{"formula": "zinc-blende Ge0.5Si0.5", "case": "Ba_Ge center, at the chemical-potential limit giving the lowest formation energy, Δμ(Ba) = -1.87 eV, Δμ(Ge) = 0 eV (elemental references)", "xc": "r2SCAN with HSE06 band edges", "remark": "not converged with the cell's size; not checked against measurements", "formation energy with Fermi level at valence band top (charge 0) [eV]": 5.28, "formation energy with Fermi level at valence band top (charge -1) [eV]": 5.82, "formation energy with Fermi level at valence band top (charge -2) [eV]": 6.67, "formation energy with Fermi level in mid gap [eV]": 5.28}
{"formula": "hexagonal molybdenum ditelluride", "case": "Y_Mo center, at the chemical-potential limit giving the lowest formation energy, Δμ(Y) = -4.07 eV, Δμ(Mo) = -0.72 eV (elemental references)", "xc": "r2SCAN+rVV10 with HSE06 band edges", "remark": "not checked against measurements", "formation energy with Fermi level at valence band top (charge 0) [eV]": 2.62, "formation energy with Fermi level at valence band top (charge -1) [eV]": 3.09, "formation energy with Fermi level at valence band top (charge -2) [eV]": 3.88, "formation energy with Fermi level at valence band top (charge -3) [eV]": 4.96, "formation energy with Fermi level in mid gap [eV]": 2.49}
{"formula": "hafnon (hafnium orthosilicate)", "case": "B_O center, each chemical potential set to the energy per atom of the pure element", "xc": "HSE06", "remark": "not checked against measurements", "formation energy with Fermi level at valence band top (charge -2) [eV]": 19.94, "formation energy with Fermi level at valence band top (charge -3) [eV]": 25.68}
{"formula": "B-Ta2O5", "sg": "C2/c", "case": "Se on O's site, on the 8f site with 2 Ta neighbours at a mean 1.92 Å, in the growth that favours it most, with chemical potentials relative to the elements of -0.18 eV for Se and -3.35 eV for O", "xc": "r2SCAN with HSE06 band edges", "remark": "an unsure finite-size correction; not checked against measurements", "formation energy with Fermi level at valence band top (charge +6) [eV]": -11.44, "formation energy with Fermi level at valence band top (charge +5) [eV]": -9.36}
{"formula": "Al7BN8", "sg": "Cm", "case": "Mg on Al's site, an ordered alloy, on the 4b site with 4 N neighbours at a mean 1.90 Å, with the pure elements as reservoirs", "xc": "HSE06", "remark": "not checked against measurements", "formation energy with Fermi level at valence band top (charge +2) [eV]": 1.03, "formation energy with Fermi level at valence band top (charge +1) [eV]": 2.10}
{"formula": "germanium-I", "case": "O_i center, under the most favourable growth conditions for the dopant, Δμ_O = -2.73 eV relative to the elemental phase", "xc": "r2SCAN with HSE06 band edges", "remark": "an unsure finite-size correction; a lower state may be missing; not checked against measurements", "formation energy with Fermi level at valence band top (charge 0) [eV]": 1.44, "formation energy with Fermi level in mid gap [eV]": 1.44}
{"formula": "ZrO2", "sg": "Pca21", "case": "Bi on Zr's site, in the growth that favours it most, with chemical potentials relative to the elements of -1.56 eV for Bi and -8.99 eV for Zr", "xc": "r2SCAN with HSE06 band edges", "remark": "not checked against measurements", "formation energy with Fermi level at valence band top (charge +1) [eV]": -0.61, "formation energy with Fermi level at valence band top (charge 0) [eV]": 1.39, "formation energy with Fermi level at valence band top (charge -1) [eV]": 3.30, "formation energy with Fermi level in mid gap [eV]": 0.55}
{"formula": "anatase TiO2", "sg": "I41/amd", "case": "F on O's site, in the growth that favours it most, with chemical potentials relative to the elements of -4.34 eV for F and -3.99 eV for O", "xc": "r2SCAN with HSE06 band edges + a hydrogenic model with r2SCAN's band mass", "remark": "not checked against measurements", "formation energy with Fermi level at valence band top (charge 0) [eV]": 0.09}
{"formula": "trigonal yttrium oxyfluoride", "case": "H_F center, at the chemical-potential limit giving the lowest formation energy, Δμ(H) = -0.75 eV, Δμ(F) = -5.88 eV (elemental references)", "xc": "r2SCAN with HSE06 band edges", "remark": "not checked against measurements", "formation energy with Fermi level at valence band top (charge +2) [eV]": -5.99, "formation energy with Fermi level at valence band top (charge 0) [eV]": 0.10, "formation energy with Fermi level at valence band top (charge -1) [eV]": 6.19, "formation energy with Fermi level at valence band top (charge -2) [eV]": 12.47, "formation energy with Fermi level in mid gap [eV]": 0.10}
{"formula": "alpha-quartz silicon dioxide", "case": "P_i center, under the most favourable growth conditions for the dopant, Δμ_P = 0 eV relative to the elemental phase", "xc": "r2SCAN with HSE06 band edges", "remark": "a lower state may be missing; an unsure finite-size correction; not checked against measurements", "formation energy with Fermi level at valence band top (charge +3) [eV]": -3.28, "formation energy with Fermi level at valence band top (charge +2) [eV]": -1.47}
{"formula": "zinc-blende GaSb", "sg": "F-43m", "case": "Sn on Sb's site, in the growth that favours it most, with chemical potentials relative to the elements of 0 eV for Sn and -0.42 eV for Sb", "xc": "r2SCAN+rVV10 with HSE06 band edges", "remark": "an unsure finite-size correction; not checked against measurements", "formation energy with Fermi level at valence band top (charge -1) [eV]": 0.57, "formation energy with Fermi level in mid gap [eV]": 0.13}
{"formula": "alpha-AlF3", "sg": "R-3c", "case": "Cu on Al's site, in the growth that favours it most, with chemical potentials relative to the elements of -3.33 eV for Cu and -12.17 eV for Al", "xc": "r2SCAN with HSE06 band edges", "remark": "not checked against measurements", "formation energy with Fermi level at valence band top (charge 0) [eV]": 0.39, "formation energy with Fermi level at valence band top (charge -1) [eV]": 4.96, "formation energy with Fermi level in mid gap [eV]": -0.29}